* an α-In2Se3-type monolayer of AlInS3 (S-Al-S-In-S from the bottom), relaxed from a polar start, fourfold metal below and sixfold above: HSE06 on r2SCAN+rVV10 geometries (remark: not checked against measurements; another form is lower than the polar one) out-of-plane 2D polarization (positive upward) -17.81 pC/m, electrostatic potential step (vacuum above minus below) -2.012 V
* 1L-Ga<sub>2</sub>O<sub>3</sub> (α-In<sub>2</sub>Se<sub>3</sub> type), relaxed from a polar start, tetrahedral metal below and octahedral metal above: HSE06 on r2SCAN+rVV10 geometries (remark: not checked against measurements) out-of-plane 2D polarization (positive upward) -26.84 pC/m, electrostatic potential step (vacuum above minus below) -3.032 V